Simulation summary

When a nearest-neighbor $\mathrm{C_{O}}$–$\mathrm{Ti_{Zr}}$ pair in monoclinic ZrO$_{2}$ [P2$_{1}$/c, No. 14] (charge -2, on the O site with 4 Zr at 2.15 to 2.27 Å, atom: C with 1 Ti at 1.90 Å and 3 Zr at 2.17 to 2.22 Å, part of the defect) is calculated with r2SCAN ΔSCF (remark: such values missed their lab check), the initial-state part of the C 1s shift (relative to interstitial C at charge +4) is -9.94 eV.
When a C atom (bonded to 3 H and N; one of 4 alike) of intact adsorbed SiMe2(NMe2)2 on OH-terminated amorphous HfO$_{2}$ (6.7 OH nm⁻²) (surface concentration Γ = 0.84 nm⁻²) is calculated with r2SCAN ΔSCF on r2SCAN+rVV10 geometries (remark: not checked against measurements; one small patch, and a learned potential made the glass), the initial-state part of the C 1s shift (relative to C bonded to 3 H and N in gaseous SiMe2(NMe2)2) is 0.16 eV.